Calculated properties

Q: What does AM05+U give for Cu₂ScAlO₂Te₂ (No. 99)?
A: The computed bandgap is 0.0 eV.

Task: estimate the evGW0@r2SCAN result for MgB₂GeN₄ (No. 121) (-2.4% uniaxial strain along [100]).
Answer: computed Eg (direct) 4.689 eV

Q: What does r2SCAN+SOC give for YNbP2 (R-3m)?
A: The cell volume per atom is 19 A^3/atom.

Task: estimate the r²SCAN result for NaKTeBr₆ (No. 149) (+0.5% uniaxial strain along [11-20]).
Answer: energy relative to the unstrained structure 0.028 meV/atom and uniaxial tensile stress (negative in compression) 0.049 GPa

Task: estimate the rVV10 result for TiZr₂Se₄Te₂ (No. 12).
Answer: mean density of states in a window of roughly ±0.2 eV centred on EF 0.293 states/eV per atom, isotropic shear modulus μ (Hill approximation) 18.82 GPa, VRH-averaged elastic modulus E 46.92 GPa and Poisson's ratio from the Hill-averaged bulk and shear moduli 0.246

Task: estimate the evGW0@r2SCAN result for AlGaCdSe₃Te (No. 1) (on the lattice of CdInAlSe3Te).
Answer: computed Eg (direct) 2.794 eV

Task: estimate the r2SCAN0 result for ordered In₀.₅Ga₀.₅S₀.₇₅Se₀.₂₅ (No. 160) (-1% biaxial strain in the (0001) plane).
Answer: computed bandgap 2.8 eV

Task: estimate the HSE12s+SOC result for La3Sb2Se (P-3m1) (remark: doubtful: the k-mesh, or the interpolation on it, may be too coarse).
Answer: mean density of states in a window of roughly ±0.2 eV centred on EF 0.314 states/eV per atom

Q: What does rev-vdW-DF2 give for intermetallic LaPt₂Sn₂ (No. 139) (remark: doubtful: it includes the strain energy of another functional's geometry)?
A: The enthalpy of formation is -0.8 eV atom⁻¹.

Task: estimate the PBEsol result for Ga₆InAs₅Sb₂ (No. 44) (+2% biaxial strain in the (001) plane, other dimensions held) (remark: without LO-TO splitting).
Answer: highest phonon wavenumber at q = 0 (without LO–TO splitting) 246 1/cm

Task: estimate the LAK result for titanium molybdenum germanide (TiMoGe₄) (No. 65).
Answer: mean density of states in a window of roughly ±0.2 eV centred on EF 0.393 states/eV per atom

Task: estimate the r²SCAN result for PtRuAl2 (Fm-3m).
Answer: bulk elastic modulus 223 GPa

Task: estimate the r²SCAN result for intermetallic NbFe₂In (No. 225).
Answer: enthalpy of formation 0.2 eV atom⁻¹

Q: What does HSE06 give for niobium tungsten ruthenium carbide (NbW₃Ru₂C₃) (No. 156)?
A: The mean density of states in a window of roughly ±0.2 eV centred on EF is 0.460 states/eV per atom.

Task: estimate the r²SCAN result for ordered Si₀.₅Ge₀.₃Sn₀.₂ (No. 160) (at 1 GPa).
Answer: mean density of states in a window of roughly ±0.2 eV centred on EF 0.047 states/eV per atom

Q: What does PBEsol give for tetragonal scheelite BiVO4 (I41/a) (+1% uniaxial strain along [001])?
A: The energy relative to the unstrained structure is 0.469 meV/atom and the uniaxial tensile stress (negative in compression) is 1.174 GPa.